- α-quartz silica, P(Si)–C(O), charge +1, spin 1, about C1 symmetry, nucleus: P with 3 O at 1.53 Å and 1 C at 1.71 Å, part of the defect, 1.71 Å from the atom with the most spin: hybrid DFT (HSE06) Voronoi spin population of the atom 0.064 electrons, s-orbital spin population in the atom's PAW sphere -0.007 electrons, p contribution to the site's PAW-sphere spin magnetisation -0.006 electrons, d-orbital spin population in the atom's PAW sphere 0.039 electrons